Simulation summary

the learned potential PET-OMATPES, at its own relaxed structure and not DFT's predicts that Ba3Sr2Fe3O12 (barium strontium iron oxide) [R3] has a volume V after geometry optimisation with a machine-learned force field of 14.12 Å^3/atom, a MLIP formation energy (MLIP-relaxed structures) of -2.343 eV atom⁻¹ and a machine-learned force field energy above the hull of competing phases at MLFF-optimised geometries of -12 meV per atom.

the learned potential PET-OMATPES, at its own relaxed structure and not DFT's gives FePdTe [P4/nmm] a volume V after geometry optimisation with a machine-learned force field of 19.01 Å^3/atom, a MLIP formation energy (MLIP-relaxed structures) of -0.003 eV atom⁻¹ and a machine-learned force field energy above the hull of competing phases at MLFF-optimised geometries of 254 meV per atom.

the learned potential PET-MAD, at its own relaxed structure and not DFT's predicts that Ca3La2Sb4 [P-3m1] has a volume V after geometry optimisation with a machine-learned force field of 37.32 Å^3/atom, a MLIP formation energy (MLIP-relaxed structures) of -1.183 eV atom⁻¹ and a machine-learned force field energy above the hull of competing phases at MLFF-optimised geometries of 171 meV per atom.

the learned potential PET-MAD, at its own relaxed structure and not DFT's gives Hg5O2Cl2 [P-1] a volume V after geometry optimisation with a machine-learned force field of 23.16 Å^3/atom, a MLIP formation energy (MLIP-relaxed structures) of -0.441 eV atom⁻¹ and a machine-learned force field energy above the hull of competing phases at MLFF-optimised geometries of 69 meV per atom.